We ran TM on PbNi2Dy (space group Fm-3m) and found that its near-Fermi-level density of states (DOS, window half-width ≈ 0.2 eV) is 2.294 states/eV per atom, its mean Fermi velocity ⟨vF⟩ is 1.190 10⁵ m/s, its spin polarization near the Fermi level is -70.00 % and its maximum spin magnetic moment on a single atom is 4.656 μB. We ran PBEsol on Cd2La2Ge (space group Cmcm) and found that its near-Fermi-level density of states (DOS, window half-width ≈ 0.2 eV) is 0.927 states/eV per atom. When Mg4Au3Pb (space group R-3m) is calculated with BLYP, the near-Fermi-level density of states (DOS, window half-width ≈ 0.2 eV) is 0.340 states/eV per atom. When Mo2Mg4N (space group I4/mmm) is calculated with HSE03, the near-Fermi-level density of states (DOS, window half-width ≈ 0.2 eV) is 0.384 states/eV per atom. We ran LDA on 2H-TaS2 ((0001) in-plane biaxial strain of -0.5%) and found that its near-Fermi-level density of states (DOS, window half-width ≈ 0.2 eV) is 0.759 states/eV per atom, its total energy per atom referenced to zero strain is 0.850 meV atom⁻¹ and its average in-plane normal stress (+ tensile, − compressive) is -1.435 GPa. When IrCr8 (space group I4/mmm) (+1.5% uniaxial deformation along [001]) is calculated with r²SCAN, the near-Fermi-level density of states (DOS, window half-width ≈ 0.2 eV) is 0.931 states/eV per atom and the longitudinal stress in uniaxial tension (+) or compression (−) is 6.265 GPa. We ran MS2 on ordered Cd0.5Mg0.5S0.5Te0.5 (space group I-4m2) (at p = 6 GPa) (remark: doubtful: the average over energy may be far from the value at the Fermi level itself, and can even change the other way) and found that its near-Fermi-level density of states (DOS, window half-width ≈ 0.2 eV) is 0.068 states/eV per atom. When V2TiN (space group P4/nmm) (in the ZrV2N lattice) is calculated with HSE06, the near-Fermi-level density of states (DOS, window half-width ≈ 0.2 eV) is 0.625 states/eV per atom. We ran PBEsol on MgZnGa (space group I4mm) and found that its near-Fermi-level density of states (DOS, window half-width ≈ 0.2 eV) is 0.369 states/eV per atom, its elastic stiffness constant C11 is 51.21 GPa, its elastic stiffness constant C12 is 65.22 GPa, its elastic stiffness constant C13 is 53.22 GPa, its elastic stiffness constant C33 is 64.28 GPa and its elastic stiffness constant C44 is 15.18 GPa. When TbPt4Au (space group F-43m) is calculated with PBEsol+SOC, the near-Fermi-level density of states (DOS, window half-width ≈ 0.2 eV) is 1.711 states/eV per atom, the maximum spin magnetic moment on a single atom is 5.780 μB and the max. abs. orbital moment on a single atom is 1.601 μB. When Rh2Mo (space group I4/mmm) is calculated with AM05, the near-Fermi-level density of states (DOS, window half-width ≈ 0.2 eV) is 0.811 states/eV per atom and the mean Fermi velocity ⟨vF⟩ is 5.334 10⁵ m/s. We ran r²SCAN on CaCoSb2 (space group P4/nmm) (at 2 GPa) and found that its near-Fermi-level density of states (DOS, window half-width ≈ 0.2 eV) is 0.520 states/eV per atom, its spin polarization near the Fermi level is -1.12 % and its maximum spin magnetic moment on a single atom is 0.933 μB. When Tl2Cr5Ti (space group P-4m2) is calculated with OFR2, the near-Fermi-level density of states (DOS, window half-width ≈ 0.2 eV) is 0.683 states/eV per atom. We ran BEEF-vdW on SnFeTh2N2As2 (space group P-4m2) and found that its near-Fermi-level density of states (DOS, window half-width ≈ 0.2 eV) is 0.303 states/eV per atom, its spin polarization near the Fermi level is -55.20 % and its maximum spin magnetic moment on a single atom is 2.550 μB. When VHfSe2Te2 (space group Cm) is calculated with r2SCAN+rVV10 (remark: doubtful), the near-Fermi-level density of states (DOS, window half-width ≈ 0.2 eV) is 0.353 states/eV per atom. When Co7Al (space group Fm-3m) is calculated with PBEsol, the near-Fermi-level density of states (DOS, window half-width ≈ 0.2 eV) is 1.321 states/eV per atom, the spin polarization near the Fermi level is -62.19 %, the Hill shear modulus is 91.10 GPa, the Hill-averaged Young's modulus is 240.3 GPa, the elastic stiffness constant C11 is 284.6 GPa and the elastic stiffness constant C12 is 189.8 GPa. We ran HSE06 on Sb4SSe5 (space group C2/m) (-3.6% biaxial strain in the (001) plane) and found that its near-Fermi-level density of states (DOS, window half-width ≈ 0.2 eV) is 0.130 states/eV per atom. When InCuSb (space group I4mm) (in the AgInSb lattice) is calculated with rev-vdW-DF2, the near-Fermi-level density of states (DOS, window half-width ≈ 0.2 eV) is 0.453 states/eV per atom. We ran rMS-RPBEl on InTa3Bi5 (space group P6/mmm) (remark: doubtful) and found that its near-Fermi-level density of states (DOS, window half-width ≈ 0.2 eV) is 0.530 states/eV per atom. We ran r²SCAN on LaPtGe (space group P63/mmc) and found that its near-Fermi-level density of states (DOS, window half-width ≈ 0.2 eV) is 0.910 states/eV per atom. We ran HSE06 on hexagonal TaB2 (-0.5% uniaxial deformation along [0001]) and found that its near-Fermi-level density of states (DOS, window half-width ≈ 0.2 eV) is 0.274 states/eV per atom and its mean Fermi velocity ⟨vF⟩ is 10.56 10⁵ m/s. We ran SCAN on PbBiTe3 (space group P21/m) and found that its near-Fermi-level density of states (DOS, window half-width ≈ 0.2 eV) is 0.368 states/eV per atom. We ran PBEsol on TaNb2Si2 (space group P4/mbm) (-0.8% biaxial strain in the (110) plane) and found that its near-Fermi-level density of states (DOS, window half-width ≈ 0.2 eV) is 0.618 states/eV per atom, its total energy per atom referenced to zero strain is 2.743 meV atom⁻¹ and its average in-plane normal stress (+ tensile, − compressive) is -3.242 GPa. When In3AuZr2 (space group R-3m) (in the Zr2AuAl3 lattice) is calculated with HSE12, the near-Fermi-level density of states (DOS, window half-width ≈ 0.2 eV) is 0.252 states/eV per atom. When Pt3S2Se2Te2 (space group P3m1) (+3% strain along [11-20], no Poisson relaxation) is calculated with r2SCAN+rVV10 (remark: doubtful: the k-mesh, or the interpolation on it, may be too coarse), the near-Fermi-level density of states (DOS, window half-width ≈ 0.2 eV) is 0.232 states/eV per atom. We ran LDA on ZrAg3 (space group P4/nmm) and found that its near-Fermi-level density of states (DOS, window half-width ≈ 0.2 eV) is 0.504 states/eV per atom. We ran PBEsol on Ni4VS4 (space group I-42m) (in the HfNi4S4 lattice) and found that its near-Fermi-level density of states (DOS, window half-width ≈ 0.2 eV) is 1.115 states/eV per atom. When HfWMn4 (space group F-43m) is calculated with MS2, the near-Fermi-level density of states (DOS, window half-width ≈ 0.2 eV) is 1.255 states/eV per atom. When MnCo3Pd (space group Imm2) is calculated with PBEsol (remark: doubtful), the near-Fermi-level density of states (DOS, window half-width ≈ 0.2 eV) is 1.311 states/eV per atom, the spin polarization near the Fermi level is -27.08 % and the maximum spin magnetic moment on a single atom is 1.506 μB. When TiScN2 (space group P4/mmm) (in the ScZrN2 lattice) is calculated with TM, the near-Fermi-level density of states (DOS, window half-width ≈ 0.2 eV) is 0.342 states/eV per atom and the mean Fermi velocity ⟨vF⟩ is 5.613 10⁵ m/s. When V3Te2Se4 (space group Cm) is calculated with rev-vdW-DF2, the near-Fermi-level density of states (DOS, window half-width ≈ 0.2 eV) is 0.545 states/eV per atom. When ordered Cd0.5Zn0.5Se0.5Te0.5 (space group P4/nmm) is calculated with PBEsol, the near-Fermi-level density of states (DOS, window half-width ≈ 0.2 eV) is 0.364 states/eV per atom.